Calculated properties

When Sr2CaCoS6 (P21/c) (no spin) is calculated with DFT (PBEsol), the volume is 21 Å^3/atom.
When Y2Mn3FeSi4 (P-4m2) is calculated with DFT (PBEsol), the volume is 15 Å^3/atom.
We ran DFT (PBEsol) on Ba3Cu2P4 (C2/m) and found that its ⟨dNN⟩ (Cu site, 3-fold coordination) is 2.307 Å.
When AlMg2Rh (P63/mmc, no. 194) is calculated with PET-OMat-S (machine-learned potential), the heat of formation is -0.5 eV atom⁻¹.
When Ni3PtSi2 (P-6m2, no. 187) (at 4.5 GPa) is calculated with DFT (r2SCAN), the calculated bandgap energy is 0.0 eV.
When NbOBrI2 (C2/m) (at 4 GPa) is calculated with DFT-LDA, the calculated lowest direct band-gap energy E_dir is 0.783 eV.
When AuTaS3 (Cmcm) is calculated with OFR2, the DOS within ~0.2 eV of EF is 0.033 states/eV per atom.
We ran PET-OMat-S (machine-learned potential) on Cd6ZnS2Se5 (R3m) (-1.2% biaxial strain in the (0001) plane) and found that its elastic strain energy is 2.142 meV per atom and its average in-plane normal stress (+ tensile, − compressive) is -1.046 GPa.
We ran r2SCAN+rVV10 on VWMoSe6 (P3m1) and found that its c44 is 13.58 GPa, its maximum local spin moment is 1.083 μ_B and its Poisson's ratio νH in the Hill approximation is 0.230.
We ran PBEsol+SOC on Fe4Pd3Pt (I4/mmm, no. 139) (spins ferromagnetic) and found that its total magnetic moment per atom is 1.6 μB per atom.
We ran OFR2 on LiPtRhSc (F-43m, no. 216) and found that its DOS within ~0.2 eV of EF is 0.325 states/eV per atom and its average electron speed at the Fermi level is 7.891 10⁵ m/s.
We ran r2SCAN+D3(BJ)-ATM on O4Sc5Se (R-3m, no. 166) and found that its volume is 13 Å^3/atom.
We ran DFT (r2SCAN) on FeIn5Ru4 (P4/mmm, no. 123) and found that its DOS within ~0.2 eV of EF is 0.833 states/eV per atom, its spin polarization P close to the Fermi level is -12.70 % and its maximum local spin moment is 2.684 μ_B.
When SO2 (Aea2) (at 1 GPa) is calculated with DD-r2SCANH, the calculated bandgap energy is 6.6 eV.
We ran DFT (PBEsol) on Al2In3P5 (R3m, no. 160) (-3% biaxial strain in the (11-20) plane) and found that its volume is 22 Å^3/atom.
When 1T-HfS2 (P-3m1) (+1% uniaxial strain along [0001]) is calculated with HSE06+D3, the calculated lowest direct band-gap energy E_dir is 2.877 eV, the mh* (harmonic average over directions) is 0.363 m_0, the elastic strain energy is 0.028 meV per atom and the σ_uniaxial (tensile > 0) is 0.219 GPa.
When Ba4CuPdSi6 (Fmm2) is calculated with DFT (PBEsol), the DOS within ~0.4 eV of EF is 0.485 states/eV per atom, the shear modulus (VRH average) is 34.48 GPa, the E_VRH is 87.15 GPa, the Poisson's ratio νH in the Hill approximation is 0.264, the longitudinal sound speed in the polycrystalline material is 4.638 km/s and the polycrystalline shear wave velocity is 2.627 km/s.
When WReS2Te2 (Cm) (at 2 GPa) is calculated with r2SCAN+D3(BJ), the maximum first-shell Te–neighbour separation r_max is 2.762 Å and the (V − V0)/V0 is -4.005 %.
When orthorhombic O4SnW (+3% shear strain between [001] and [100]) is calculated with DFT (r2SCAN), the electron band mass is 1.52 m_0.
We ran hybrid DFT (HSE06) on Pd2AgCu3 (I4/mmm) (I4/mmm order with 67% unlike pairs) (remark: doubtful: it includes the strain energy of another functional's geometry) and found that its heat of formation is -0.2 eV atom⁻¹.
We ran vdW-DF-cx on CNb2Se2 (R-3m, no. 166) (on the lattice of Nb2CS2) and found that its DOS within ~0.2 eV of EF is 0.242 states/eV per atom.
We ran WC on C2GaNb4Pb (P-6m2, no. 187) and found that its DOS within ~0.2 eV of EF is 0.470 states/eV per atom.
When C6H5N3OSe (P21, no. 4) (at 6 GPa) is calculated with DFT-LDA, the calculated lowest direct band-gap energy E_dir is 2.025 eV.
When GaMgPd6 (P4/mmm, no. 123) is calculated with PET-OMAD-S (machine-learned potential), the K0 is 154 GPa.
We ran DFT-LDA on GaIn2STe2 (P4mm, no. 99) (at 1 GPa) and found that its DOS within ~0.2 eV of EF is 0.396 states/eV per atom.
We ran hybrid DFT (HSE06) on Pb4Sn3Te7 (R3m, no. 160) (-2.4% biaxial strain in the (0001) plane) and found that its calculated bandgap energy is 0.2 eV.
We ran MACE-MPA-0 (machine-learned potential) on BiSbSe3 (Cc, no. 9) (remark: doubtful: it relaxed to a cell whose proportions differ from the given one's by over 8%) and found that its min. optical phonon freq. at Γ (imag. as negative) is 33.82 1/cm.
We ran HSEsol on Ge2IrY (Cmcm, no. 63) (at 9 GPa) and found that its calculated bandgap energy is 0.0 eV.
When RbSbSr (P63/mmc, no. 194) is calculated with SCAN+rVV10, the calculated bandgap energy is 0.9 eV.
We ran r2SCANh on CsS2Tm (R-3m, no. 166) (+2% biaxial strain in the (0001) plane) and found that its total magnetic moment per atom is 0.5 μB per atom.
We ran DFT (PBEsol) on Ag2CdGeSSe3 (Cm, no. 8) and found that its volume is 25 Å^3/atom.
We ran PBEsol+DMFT on Mn3Pt7 (C2/m, no. 12) (-3% uniaxial strain along [010], other dimensions held) and found that its largest local d moment surviving at long times in the paramagnet is 3.874 μ_B and its instantaneous d-shell moment (maximum over sites) is 3.986 μ_B.